At the r²SCAN level, a substitutional germanium impurity at the indium site (next to 1 P and 3 Sb) in Al₃In₂P₃Sb₂ [#160] (site fraction 1/8) shows a substitution energy E_sub of 0.94 eV.

According to PBEsol, a substitutional gallium impurity at the silicon site (site 2 of 2) in SiO₂ [#9] (site fraction 1/16) has a substitution energy E_sub of 5.84 eV.

According to SevenNet-0 (machine-learned potential), a substitutional manganese impurity at the nickel site in Ni₂MgP₂ [#139] (site fraction 1/10) has a substitution energy E_sub of -0.08 eV.

According to HSE06, a substitutional mercury impurity at the aluminum site in AlAg₆Mg [#123] (site fraction 1/4) has a substitution energy E_sub of 0.20 eV.

According to mBEEF, a substitutional tungsten impurity at the titanium site (site 1 of 3) in Ti₅C₃Si₂ [#166] (site fraction 1/20) (remark: doubtful: it includes the strain energy of another functional's geometry) has a substitution energy E_sub of 1.53 eV.

According to r²SCAN, a substitutional arsenic impurity at the sulfur site (site 2 of 2) in SnHgCu₂S₃Te [#8] (site fraction 1/12) has a substitution energy E_sub of 0.98 eV.

At the SevenNet-0 (machine-learned potential) level, Pt substituting for Nb (site 1 of 2) in BiNbO4 [P-1] (1 in 4) shows a substitution energy E_sub of 7.79 eV.

At the MACE-MPA-0 (machine-learned potential) level, a substitutional tin impurity at the gallium site (site 2 of 3) in ordered In₀.₂₅Ga₀.₇₅Sb [#6] (site fraction 1/12) shows a substitution energy E_sub of 0.43 eV.

According to r²SCAN+rVV10, a substitutional platinum impurity at the iron site (site 2 of 2) in Fe₄Mn₃ [#146] (site fraction 1/20) (remark: doubtful: it includes the strain energy of another functional's geometry) has a substitution energy E_sub of -3.63 eV.

According to HSE06, a substitutional zinc impurity at the mercury site in HgCu₂SiSeTe₃ [#8] (site fraction 1/4) has a substitution energy E_sub of -0.61 eV.

According to PBEsol, a substitutional yttrium impurity at the magnesium site in Zn₂CdMg₂O₅ [#119] (site fraction 1/10) has a substitution energy E_sub of -1.48 eV.

According to N12, Ge substituting for Ga (site 3 of 4) in CaNi4Ga8 [C2/m] (1 in 16) (remark: doubtful: it includes the strain energy of another functional's geometry) has a substitution energy E_sub of 0.37 eV.